r2SCAN+rVV10 predicts that the Ta(111)/w-Al0.86B0.14N(0001)/Ta(111) capacitor in short circuit (8 cation planes, ordered, zigzag minority-cation chains, bcc Ta matched to film, single domain) (remark: not checked against measurements; an electrode reconstructed; an interface reacted) has an out-of-plane polarization at the film center normalized to the bulk value of 100 %.
PBE0-D3(BJ)/SMD//B3LYP-D4 gives scission of the boron–oxygen bond of B(OH)F-OSi(OH)3, a cluster model of borosilicate glass, by a pair of HF molecules in water (3 extra explicit H2O, [preassociated etchant] = 1 M, associative mechanism) (remark: this method missed its lab check) a ΔG of the reactant complex vs. separated reactants (25 °C) of 16.3 kJ mol⁻¹, a ΔG at 25 °C from the separated reactants to the first transition state (B–F bond formation with hydrogen transfer) of 41.1 kJ mol⁻¹, a ΔGIM relative to the sum of the isolated reactants (adduct intermediate, T = 25 °C) of -11.4 kJ mol⁻¹ and a ΔG of the product complex vs. separated reactants (25 °C) of -29.0 kJ mol⁻¹.
rev-vdW-DF2 gives the band of the scissor of SiH2 bonded to Cl and Ge (one mode per cell) at the reacting site after the step SiH3Cl(g) → SiH2Cl* + H* (at the two atoms of one dimer (bare Si and bare Ge)) on bare Si(001)-2×1 (simulation cell of 2.4 nm²) (remark: not checked against measurements; the product may have lower forms) an infrared intensity per cell for polarization perpendicular to the surface of 27 km/mol.
r2SCAN with HSE06 band edges predicts that an iridium-on-indium substitution in InN (growth conditions Δμ_Ir = -1.17 eV and Δμ_In = 0 eV, measured from the elemental solids or gases) (remark: an unsure finite-size correction; the defect may not keep this charge in a larger cell; not checked against measurements) has a defect formation energy ΔHD,q (q = +4, EF = EV) of 2.41 eV.
optB88-vdW//rev-vdW-DF2 gives Al(N(CH3)2)(dmap) adsorbed on Al-terminated Ni2Al3(10-11) (dmap: 1-dimethylamino-2-propoxide) (remark: the same calculation in rev-vdW-DF2 missed its lab check) a formation energy referenced to solid Al and gas-phase CH4, H2O, NH3 and H2 of 2.05 eV.
HSE06 on r2SCAN geometries gives an In atom (bonded to 5 O; 2.92 Å from the defect) at an O vacancy holding two H (charge +2; as one H on metal and a hydroxyl; the missing O was bonded to 3 In and 1 Ga; nearest metals In at 2.1 Å, Ga at 2.2 Å, In at 2.2 Å, In at 2.5 Å and In at 3.4 Å) in amorphous In-Ga oxide (In:Ga = 3:1) (remark: such values missed their lab check, which had only other elements; a learned potential made the glass) a quadrupole coupling constant C_Q of ¹¹⁵In of 210 MHz.
r2SCAN+rVV10 with HSE06 band edges gives Be on Al's site in In3AlAs4 (space group P-43m) (an ordered alloy, with the pure elements as reservoirs) (remark: not checked against measurements) a defect formation enthalpy with the Fermi energy at midgap of 1.13 eV and a q minimizing the formation energy E_f(q) at EF = Eg/2 above the VBM of -1 e.
B3LYP-D4/C-PCM gives the first intermediate in the aqueous cleavage of the Ge-Ge bond of Ge(OH)2F-GeH3 (a cluster model of germanium) by water (3 further explicit waters, in pure water, associative path; at this point: adduct) a Ge–Ge(leaving group) distance of 2.438 Å.
r2SCAN+rVV10 predicts that a Ge dangling bond (backed by two Si and one Ge) near the interface of SiO2 on relaxed Si0.25Ge0.75(001) (0.9 Å into the Si0.25Ge0.75 from interface 1, total charge 0, reaction: Ge• + H2 → Ge-H + H) (remark: one path at one site in one model; the same calculation in HSE06 missed its lab check) has a ΔE of reaction, isolated reactants to isolated products of 1.35 eV.
HSE06 hybrid DFT predicts that ZrO2 with the monoclinic P21/c structure and dual cation substitution by Ge (3.12%) and Sn (3.12%) (no applied stress, one SQS realization with cell contents Zr30GeSnO64) (remark: not checked against measurements) has a computed energy gap (counting any defect levels) of 5.20 eV.
r2SCAN meta-GGA gives Ba on Hf's site next to F on O's site in monoclinic HfO2 (space group P21/c) (charge -3, on the O site with 3 Hf at 2.04 to 2.14 Å) (remark: such values missed their lab check, which had only other elements; the frozen core may make Hf's shifts 10 to 20% too large) an initial-state Hf 4f ΔBE referenced to the defect-free host (1 atom, distance to defect center 2.4 Å, algebraic minimum over 2 nonequivalent sites at that distance) of -0.81 eV, an initial-state ΔEB(Hf 4f) w.r.t. perfect crystal (one atom at r = 2.4 Å from defect center, higher-valued of 2 site types at this r) of -0.52 eV, a Hf 4f binding energy shift relative to defect-free bulk in the initial-state approximation (single atom 3.4 Å from the defect centre) of -0.46 eV and a Hf 4f binding energy shift relative to defect-free bulk in the initial-state approximation (single atom 3.9 Å from the defect centre) of -0.81 eV.
optB88-vdW//rev-vdW-DF2 gives H2O(ads) → OH(ads) + H(ads) on Ir(111) at a PF3 precoverage of 2.9 nm⁻² (A = 1.03 nm²) (remark: the same calculation in rev-vdW-DF2 missed its lab check on clean surfaces' barriers; any barrier to entering the layer is left out) an Ea,app (from the gas-phase reactant) of 0.27 eV.
PBEsol on HSE06 geometries predicts that Zn on Ga's site next to a vacancy of O in β-Ga2O3 (space group C2/m) (charge 0, spin 1/2, on the O site with 3 Ga at a mean 1.91 Å and the Ga site with 6 O at a mean 2.00 Å, about C1 symmetry, nucleus: O with 4 Ga at 1.88 to 2.07 Å, 1.88 Å from the atom with the most spin) (remark: this charge is never the stable one) has a ¹⁷O Fermi contact term of -37.0 MHz, an anisotropic ¹⁷O hyperfine coupling constant b (A∥ = a + 2b) of -5.87 MHz, a ¹⁷O CQ of -2.71 MHz and a Voronoi spin population of the atom of 0.039 electrons.
binary-encounter-Bethe (BEB) theory on G0W0 levels//ωB97X-D3(BJ) predicts that gaseous B(OiPr) (name: isopropoxoboron) (remark: this method missed its lab check) has a peak electron-impact total ionization cross section (TICS) of 11.6 Å².
r2SCAN+rVV10 gives a shorted capacitor of polar (Pca21) Hf0.5Zr0.5O2 (001) between V(110) electrodes (8 cation planes thick, ordered alloy, bcc V strained to fit the film, abrupt single-domain model, polarization counted from cubic fluorite, polarized from bottom to top, with one O moved from the film's outermost layer into the electrode at the bottom interface, one per 79 Å², neutral cell) (remark: not checked against measurements) a shortest vacancy–Zr distance after geometry optimization of 2.12 Å, a shortest vacancy–V distance after geometry optimization of 1.87 Å, a shortest vacancy–O distance after geometry optimization of 2.37 Å, a shortest vacancy–Hf distance after geometry optimization of 2.58 Å and a shortest O–V separation of the relocated O after relaxation of 1.89 Å.
HSE06 ΔSCF on r2SCAN+rVV10 geometries gives an S atom (bonded to O and Al of the surface) of adsorbed atomic S on bare α-Al2O3(0001) (coverage 0.73 per nm²) (remark: not checked against measurements; less sure, as electrons probably drifted into a level that the hole pulls down) a ΔEB(S 2p3/2) relative to S bound to 2 H in H2S(g) of -2.33 eV.
HSE06-D3(BJ)//r2SCAN+rVV10 predicts that the reaction La* + 3 F* + 3 CH3SH(g) → La vacancy + La(SCH3)3(g) + 3 HF(g) at a top La atom (originally bonded to 9 F) on LaF3(0001) (cell area 1.33 nm²) (remark: r2SCAN+rVV10 missed its lab check on which materials etch) has a net reaction energy per atom removed of 8.30 eV.
optB86b-vdW gives a bilayer of PtSSe (Se-Pt-S from the bottom) on PtSe2 in AbC BaC stacking (sites lettered from the bottom, anions in capitals, strained to a common lattice) (remark: not checked against measurements; sensitive to the choice of valence shells) a ΔE vs. AbC AcB stacking of -2.21 meV per unit cell and an interlayer gap Δz between the interfacial atomic planes of 2.870 Å.
HSE06 hybrid DFT predicts that an O vacancy with added 2 H near the interface of amorphous HfO2 on amorphous SiO2 (0.8 Å into the amorphous SiO2 from interface 1) (remark: one site in one model; this method missed its lab check) has a defect level (+2/0) above EV of a-HfO2 of 3.02 eV.
ωB97X-D3(BJ) gives the gas-phase reaction Cu[MeC(NMe)2] + Cl → Cu(CH3NC(CH2)NCH3) + HCl (Me-amd: N,N'-dimethylacetamidinate) a doublet TS entropy relative to isolated reactants (T = 298 K, p = 1 bar) of -113.4 J/(mol K) and a ΔZPVE from the separated reactants to the doublet TS of -19.4 kJ mol⁻¹.
r2SCAN+rVV10 predicts that BCl3 on an unpassivated rutile GeO2(110) surface (molecular adsorption, coverage 0.93 nm⁻²) (remark: not checked against measurements; depends on the slab's thickness; at best metastable, as a reacted form is lower in r2SCAN+rVV10) has an Ead (negative values indicate attraction to the surface) of -0.74 eV.
r2SCAN meta-GGA predicts that a free-standing [100] nanowire (d = 1.34 nm) of Al3Ru2 (space group I4/mmm) (32-atom Al19Ru13 repeat unit, axial transport at 300 K) (remark: not checked against measurements; magnetic here, unlike the bulk, perhaps spuriously; its moments gain little, and may vanish with more k-points; another spin state competes) has a ballistic conductance Gb of 11.4 G₀, a conductance per unit cross-section in the ballistic limit of 0.629 ×10¹⁵ S/m², a Sharvin conductance per unit area relative to the bulk value of 1.29, a σ/σ_bulk (same constant τ) of 1.03 and a relative contribution of the higher-conductance spin channel to the ballistic conductance of 50 %.
ωB97X-D3(BJ) gives the transition state of the gas-phase protolysis Si(CH3)3(N(CH3)2) + CH3C(O)OH → Si(CH3)3(OC(CH3)(O)) + HN(CH3)2 (singlet pathway) a d(Si–N) of the breaking bond of 2.07 Å, a Mayer bond index of the breaking Si···N bond of 0.58, a d(H–O) of the breaking bond of 1.74 Å, a Mayer bond index of the breaking H···O bond of 0.16, a forming Si–O bond length of 1.88 Å and a Mayer bond order (MBO) of the Si–O bond being formed of 0.67.
r2SCAN meta-GGA predicts that a Zn atom (bonded to 3 O; to 4 O without the defect; 1.66 Å from the defect) at an O vacancy (charge 0; the missing O was bonded to 1 In and 2 Zn; nearest metals Zn at 1.7 Å, Zn at 1.8 Å, In at 1.8 Å, In at 3.2 Å and Ga at 3.5 Å) in amorphous InGaZnO_x (In/Ga/Zn molar ratio 3/1/2) (remark: not checked against measurements; a learned potential made the glass; with the core hole its sign may differ) has an initial-state Zn 1s core-level shift (CLS) from the mean Zn binding energy in the defect-free film of 0.74 eV and a ΔEB(Zn 1s, initial state) with respect to the same site in the defect-free cell of 1.12 eV.
transition-state theory with Eckart tunneling on PW6B95-D3(BJ)//ωB97X-D3(BJ) predicts that the gas-phase protolysis MoCp2Cl2 + N2H4 → Mo(NH2NH)Cp2Cl + HCl (remark: the same calculation in ωB97M-V missed its lab check on rates) has a base-10 logarithm of the limiting high-pressure rate constant k∞ in cm³ molecule⁻¹ s⁻¹ at 100 °C of -28.1, a base-10 logarithm of the limiting high-pressure rate constant k∞ in cm³ molecule⁻¹ s⁻¹ at 200 °C of -25.4, a base-10 logarithm of the limiting high-pressure rate constant k∞ in cm³ molecule⁻¹ s⁻¹ at 300 °C of -23.5 and a base-10 logarithm of the limiting high-pressure rate constant k∞ in cm³ molecule⁻¹ s⁻¹ at 400 °C of -22.2.
transition-state theory on RPBE//r2SCAN+rVV10 predicts that the ligand transfer F* + SiBr(CH3)3 → Br* + SiF(CH3)3, which hands Br to a top Zn atom (originally bonded to 4 F and 1 O) on F-terminated wurtzite ZnO(10-10) with 11.9 F/nm² (cell area 1.34 nm²) (remark: r2SCAN+rVV10 missed its lab check on barriers; the barrier may be largely the molecule's release from another site; the surface is metastable, as it has a lower form) has a log10 of the first-order rate constant in s⁻¹ for reaction of the adsorbed reactant at 150 °C of -3.4, a log10 of the first-order rate constant in s⁻¹ for reaction of the adsorbed reactant at 250 °C of -0.4 and a log10 of the first-order rate constant in s⁻¹ for reaction of the adsorbed reactant at 350 °C of 1.7.
harmonic transition-state theory on RPBE//rev-vdW-DF2 predicts that the reaction PtCl2(CO)2* → PtCl2(CO)* + CO* on Si-terminated PtSi(011) (axes b < a < c) precovered with 2.5 H per nm² (A = 1.58 nm²) (remark: a pose with a barely broken bond is lower; an adsorbed state may be short-lived; it may split as it lands; a lower path, on which other bonds change too, may exist; may be too fast, as any rise to the separated fragments isn't counted) has a log10 of the rate constant of the forward reaction in s⁻¹ at 200 °C of 10.7, a log10 of the rate constant of the forward reaction in s⁻¹ at 300 °C of 11.3 and a log10 of the rate constant of the forward reaction in s⁻¹ at 400 °C of 11.6.
HSE06 ΔSCF predicts that a Ga atom (bonded to 4 O at 1.84 to 1.90 Å; 2.0 Å from the defect's centre; 1.8 Å into the amorphous InGa3Zn2O8 from the interface) at C on O's site with added H (charge +7; 2.9 Å into the amorphous InGa3Zn2O8 from the interface) in a stack of amorphous HfO2 film on amorphous InGa3Zn2O8 (remark: atoms' shifts narrowly missed their lab check; one small model of the interface; includes a wider rearrangement of the stack; an unsure alignment; atoms move off their sites) has a Ga 2p BE shift (reference: mean peak position inside the amorphous InGa3Zn2O8, defect absent) of 1.44 eV.
binary-encounter-Bethe (BEB) theory on G0W0 levels//ωB97X-D3(BJ) predicts that gaseous Zn(EtCp)2 (name: bis(ethylcyclopentadienyl)zinc) (remark: this method missed its lab check) has a peak electron-impact total ionization cross section (TICS) of 38.5 Å².
RPBE//r2SCAN+rVV10 predicts that the reaction N-H* + ZrCl4 → N-ZrCl3* + HCl (first ligand exchange) on (10-10)-oriented AlN functionalized with a single NH2 at every surface Al site and a single H at every surface N site (simulation cell of area 0.93 nm²) (remark: not checked against measurements; other bonds change too) has a reaction energy after byproduct desorption, relative to the separated reactants of 0.55 eV, an E(adsorbed products before desorption) − E(separated reactants) of -0.26 eV and an energy change on desorption of the product molecule (adsorbed → gas) of 0.82 eV.
r2SCAN with semicore states predicts that an In atom (bonded to 5 O at 2.08 to 2.21 Å) in a-In-Zn-O (cation ratio In:Zn = 5:1) (quenched structure 6, no defects) (remark: such values missed their lab check, which had only other elements; a learned potential made the glass) has a quadrupole coupling constant C_Q of ¹¹⁵In of 246 MHz.
HSE06 on r2SCAN geometries predicts that F-43m BAs with [Mg_B] = 1.1×10²¹ cm⁻³ (3.12% of B sites) (neutral dopants in a periodic supercell, undoped r2SCAN lattice parameters, without SOC) (remark: not checked against measurements) has an E_VBM − EF of 0.310 eV and a depth of the Fermi level below the CBM of 1.911 eV.